| compound | space group | case | functional | remark | result |
|---|---|---|---|---|---|
| Rh2SrB2 | Fddd, no. 70 | - | HSE06 | - | density of states within about 0.4 eV of the Fermi level 0.141 states/eV per atom |
| Al8Zr3Y | P3m1, no. 156 | neutral Zr on the Al site (site 1 of 4), 36-atom supercell | WC | - | density of states within about 0.4 eV of the Fermi level 0.504 states/eV per atom |
| In4CuIr | P4/mmm, no. 123 | neutral Cu vacancy, 24-atom supercell | r2SCAN+rVV10 | - | density of states within about 0.4 eV of the Fermi level 0.427 states/eV per atom |
| CsCo2Se2 | I4/mmm | Te substituting for Se, 1 in 10 | r2SCAN | - | density of states within about 0.4 eV of the Fermi level 0.386 states/eV per atom; spin polarisation near the Fermi level -59.90 %; net spin moment of the cell 24.98 μB; largest spin moment on one atom 2.282 μB |
| Sc6P3Sb2Bi | C2/m, no. 12 | - | SCAN | - | density of states within about 0.4 eV of the Fermi level 0.254 states/eV per atom |
| Au3In | Pm-3m | - | r2SCAN | doubtful | density of states within about 0.4 eV of the Fermi level 0.330 states/eV per atom |
| YSc2ZrSb2 | I4mm | neutral Sb vacancy (next to 4 Sc, 4 Y and 1 Zr), 30-atom cell | TM | - | density of states within about 0.4 eV of the Fermi level 1.081 states/eV per atom |
| Hf2ZrNb2S10 | P3m1 | neutral S vacancy (site 6 of 10), 45-atom cell | rVV10 | - | density of states within about 0.4 eV of the Fermi level 0.465 states/eV per atom |
| purple plague (Al2Au) | Fm-3m, no. 225 | substitutional Mo impurity at the Au site, Mo doping level: 6.25% | LDA | - | density of states within about 0.4 eV of the Fermi level 0.378 states/eV per atom |
| Ca2CuGa3Al4 | P-4m2 | neutral Ga vacancy (5-fold site), 30-atom cell | r2SCAN | - | density of states within about 0.4 eV of the Fermi level 0.307 states/eV per atom |
| InSb | Cmcm, no. 63 | substitutional Ga impurity at the In site (site 1 of 2), Ga doping level: 8.33% | HISS | doubtful: the k-mesh, or the interpolation on it, may be too coarse | density of states within about 0.4 eV of the Fermi level 0.302 states/eV per atom |
| Pd6Ca2As3 | P31m, no. 157 | - | TM | - | density of states within about 0.4 eV of the Fermi level 0.357 states/eV per atom |